GGA-PBEsol gives the AlBaPdZn (11$\bar{2}$0) surface in R3m (8.7 Å thick film) (remark: doubtful) a density of states within about 0.2 eV of the Fermi energy of 0.784 states/eV per atom.